Simulation summary

Formula; Symmetry; Theory; Result
ZnCrSnS₄; Imma; r²SCAN; "bare plasma frequency ωpl 2.45 eV; vF,rms 3.38 ×10⁵ m/s; λ × ρ0 30.9 ×10⁻¹⁶ Ω m²; minimum plasma energy ħω_p 2.24 eV; maximum plasma energy ħω_p 2.82 eV; resistivity scaling figure of merit ρλ for the best axis 27.3 ×10⁻¹⁶ Ω m²"
Ta₄InC₂S; P6̄m2; r²SCAN; "bare plasma frequency ωpl 4.78 eV; vF,rms 6.20 ×10⁵ m/s; λ × ρ0 14.3 ×10⁻¹⁶ Ω m²; minimum plasma energy ħω_p 2.40 eV; maximum plasma energy ħω_p 5.61 eV; resistivity scaling figure of merit ρλ for the best axis 10.7 ×10⁻¹⁶ Ω m²"
Nb5SnB2; I4/mcm; r²SCAN; "bare plasma frequency ωpl 2.80 eV; vF,rms 3.35 ×10⁵ m/s; λ × ρ0 22.2 ×10⁻¹⁶ Ω m²; minimum plasma energy ħω_p 2.78 eV; maximum plasma energy ħω_p 2.83 eV; resistivity scaling figure of merit ρλ for the best axis 21.1 ×10⁻¹⁶ Ω m²"
Sc₃MnC₃; Cmcm; r²SCAN; "bare plasma frequency ωpl 1.95 eV; vF,rms 1.70 ×10⁵ m/s; λ × ρ0 27.0 ×10⁻¹⁶ Ω m²; minimum plasma energy ħω_p 1.62 eV; maximum plasma energy ħω_p 2.31 eV; resistivity scaling figure of merit ρλ for the best axis 20.4 ×10⁻¹⁶ Ω m²"
Rh₂HfGa; I4/mmm; r²SCAN; "bare plasma frequency ωpl 4.97 eV; vF,rms 7.77 ×10⁵ m/s; λ × ρ0 15.6 ×10⁻¹⁶ Ω m²; minimum plasma energy ħω_p 1.94 eV; maximum plasma energy ħω_p 8.15 eV; resistivity scaling figure of merit ρλ for the best axis 5.89 ×10⁻¹⁶ Ω m²"
Nb4Cr3Ru; Pmmm; r²SCAN; "bare plasma frequency ωpl 5.45 eV; vF,rms 5.52 ×10⁵ m/s; λ × ρ0 10.0 ×10⁻¹⁶ Ω m²; minimum plasma energy ħω_p 4.86 eV; maximum plasma energy ħω_p 5.83 eV; resistivity scaling figure of merit ρλ for the best axis 8.80 ×10⁻¹⁶ Ω m²"
CaMg₉Ga₃; C2/m; r²SCAN; "bare plasma frequency ωpl 5.16 eV; vF,rms 7.47 ×10⁵ m/s; λ × ρ0 15.1 ×10⁻¹⁶ Ω m²; minimum plasma energy ħω_p 4.58 eV; maximum plasma energy ħω_p 6.15 eV; resistivity scaling figure of merit ρλ for the best axis 12.0 ×10⁻¹⁶ Ω m²"
Y₆C₂Bi₃; I4/mmm; r²SCAN+rVV10; "bare plasma frequency ωpl 1.95 eV; vF,rms 3.46 ×10⁵ m/s; λ × ρ0 47.2 ×10⁻¹⁶ Ω m²; minimum plasma energy ħω_p 0.82 eV; maximum plasma energy ħω_p 2.32 eV; resistivity scaling figure of merit ρλ for the best axis 33.9 ×10⁻¹⁶ Ω m²"
Mg₄GaGe₃; Pmm2; r²SCAN; "bare plasma frequency ωpl 4.47 eV; vF,rms 7.21 ×10⁵ m/s; λ × ρ0 19.5 ×10⁻¹⁶ Ω m²; minimum plasma energy ħω_p 3.89 eV; maximum plasma energy ħω_p 5.33 eV; resistivity scaling figure of merit ρλ for the best axis 15.4 ×10⁻¹⁶ Ω m²"
Sr₂ScMg₃Sn₄; P4̄m2; r²SCAN; "bare plasma frequency ωpl 4.29 eV; vF,rms 8.31 ×10⁵ m/s; λ × ρ0 28.6 ×10⁻¹⁶ Ω m²; minimum plasma energy ħω_p 0.87 eV; maximum plasma energy ħω_p 5.22 eV; resistivity scaling figure of merit ρλ for the best axis 20.0 ×10⁻¹⁶ Ω m²"
RhPd₃Sb₂; Ibam; r²SCAN; "bare plasma frequency ωpl 3.92 eV; vF,rms 5.06 ×10⁵ m/s; λ × ρ0 18.7 ×10⁻¹⁶ Ω m²; minimum plasma energy ħω_p 2.44 eV; maximum plasma energy ħω_p 4.52 eV; resistivity scaling figure of merit ρλ for the best axis 15.0 ×10⁻¹⁶ Ω m²"
CoPt₃; Pm3̄m; r²SCAN; "bare plasma frequency ωpl 6.43 eV; vF,rms 5.41 ×10⁵ m/s; λ × ρ0 7.16 ×10⁻¹⁶ Ω m²; spin polarization of the current 11 %"
HfPd₅Ge; P4/mmm; r²SCAN; "bare plasma frequency ωpl 2.94 eV; vF,rms 5.30 ×10⁵ m/s; λ × ρ0 36.6 ×10⁻¹⁶ Ω m²; minimum plasma energy ħω_p 2.84 eV; maximum plasma energy ħω_p 2.98 eV; resistivity scaling figure of merit ρλ for the best axis 34.4 ×10⁻¹⁶ Ω m²"
Sc₂Ir₅Si₃; Cmc2₁; r²SCAN; "bare plasma frequency ωpl 2.01 eV; vF,rms 3.43 ×10⁵ m/s; λ × ρ0 44.0 ×10⁻¹⁶ Ω m²; minimum plasma energy ħω_p 0.84 eV; maximum plasma energy ħω_p 2.62 eV; resistivity scaling figure of merit ρλ for the best axis 27.4 ×10⁻¹⁶ Ω m²"
LaPd₃Zn₂; P6/mmm; r²SCAN; "bare plasma frequency ωpl 4.59 eV; vF,rms 5.93 ×10⁵ m/s; λ × ρ0 14.9 ×10⁻¹⁶ Ω m²; minimum plasma energy ħω_p 3.56 eV; maximum plasma energy ħω_p 6.15 eV; resistivity scaling figure of merit ρλ for the best axis 9.47 ×10⁻¹⁶ Ω m²"
MgPt₃O₈; R3̄m; r²SCAN+rVV10; "bare plasma frequency ωpl 0.62 eV; vF,rms 1.72 ×10⁵ m/s; λ × ρ0 229 ×10⁻¹⁶ Ω m²; minimum plasma energy ħω_p 0.48 eV; maximum plasma energy ħω_p 0.68 eV; resistivity scaling figure of merit ρλ for the best axis 191 ×10⁻¹⁶ Ω m²"
Mn₂RhN; R3m; r²SCAN; "bare plasma frequency ωpl 3.77 eV; vF,rms 3.60 ×10⁵ m/s; λ × ρ0 13.2 ×10⁻¹⁶ Ω m²; minimum plasma energy ħω_p 3.72 eV; maximum plasma energy ħω_p 3.80 eV; resistivity scaling figure of merit ρλ for the best axis 12.5 ×10⁻¹⁶ Ω m²"
Rb2KCdF6; P21/c; r²SCAN; "bare plasma frequency ωpl 0.80 eV; vF,rms 0.68 ×10⁵ m/s; λ × ρ0 54.4 ×10⁻¹⁶ Ω m²; minimum plasma energy ħω_p 0.78 eV; maximum plasma energy ħω_p 0.83 eV; resistivity scaling figure of merit ρλ for the best axis 52.1 ×10⁻¹⁶ Ω m²"
Ti3Pd4Zn2; C2/m; r²SCAN; "bare plasma frequency ωpl 2.47 eV; vF,rms 2.59 ×10⁵ m/s; λ × ρ0 23.1 ×10⁻¹⁶ Ω m²; minimum plasma energy ħω_p 2.20 eV; maximum plasma energy ħω_p 2.71 eV; resistivity scaling figure of merit ρλ for the best axis 19.2 ×10⁻¹⁶ Ω m²"
Sr₃Ca₄Ag₄; Immm; r²SCAN; "bare plasma frequency ωpl 3.35 eV; vF,rms 4.38 ×10⁵ m/s; λ × ρ0 21.0 ×10⁻¹⁶ Ω m²; minimum plasma energy ħω_p 3.30 eV; maximum plasma energy ħω_p 3.40 eV; resistivity scaling figure of merit ρλ for the best axis 20.5 ×10⁻¹⁶ Ω m²"
MnPt₂Al₈; Immm; r²SCAN; "bare plasma frequency ωpl 3.24 eV; vF,rms 4.68 ×10⁵ m/s; λ × ρ0 23.7 ×10⁻¹⁶ Ω m²; minimum plasma energy ħω_p 2.93 eV; maximum plasma energy ħω_p 3.57 eV; resistivity scaling figure of merit ρλ for the best axis 19.2 ×10⁻¹⁶ Ω m²"
Ba8In2Ga; C2/m; r²SCAN; "bare plasma frequency ωpl 1.22 eV; vF,rms 2.21 ×10⁵ m/s; λ × ρ0 79.4 ×10⁻¹⁶ Ω m²; minimum plasma energy ħω_p 1.12 eV; maximum plasma energy ħω_p 1.37 eV; resistivity scaling figure of merit ρλ for the best axis 69.3 ×10⁻¹⁶ Ω m²"
YPd₂Sn; P6₃/mmc; r²SCAN; "bare plasma frequency ωpl 5.02 eV; vF,rms 6.56 ×10⁵ m/s; λ × ρ0 13.5 ×10⁻¹⁶ Ω m²; minimum plasma energy ħω_p 3.61 eV; maximum plasma energy ħω_p 5.59 eV; resistivity scaling figure of merit ρλ for the best axis 11.3 ×10⁻¹⁶ Ω m²"
Ta2VSe6; C2/m; r²SCAN+rVV10; "bare plasma frequency ωpl 0.73 eV; vF,rms 1.47 ×10⁵ m/s; λ × ρ0 177 ×10⁻¹⁶ Ω m²; minimum plasma energy ħω_p 0.32 eV; maximum plasma energy ħω_p 1.08 eV; resistivity scaling figure of merit ρλ for the best axis 86.1 ×10⁻¹⁶ Ω m²"